Calculated properties

Formula & System & Method & Remark & Result \\
\hline
bare Mo(110) & bis(acetylacetonato)dioxomolybdenum adsorbed on a full inhibitor layer of aniline (bound by aniline → C6H6N* + ½ H2; 2.6 per nm²), less one molecule per cell,, 1.54 nm² cell & r2SCAN+rVV10 & - & nearest-neighbor distance from the molecule's O to surface Mo 2.06 Å; shortest Mo(molecule)–Mo(surface) distance 2.64 Å; height of the precursor's Mo relative to the undisturbed layer's topmost non-H atom -0.2 Å; net molecular charge in the adsorbed state (Bader partitioning) -2.41 e \\
Mo native oxide, modeled as a-MoO$_3$ with 4.1 OH/nm² & H2O adsorbed on a full inhibitor layer of aniline (bound by aniline + OH* → C6H6N* + H2O; 2.7 per nm²), lateral cell area: 1.46 nm² & r2SCAN+rVV10 & one patch of a glass that a learned potential made & nearest-neighbor distance from the molecule's O to surface Mo 2.44 Å; nearest-neighbor distance from the molecule's H to surface O 1.96 Å; net molecular charge in the adsorbed state (Bader partitioning) 0.04 e \\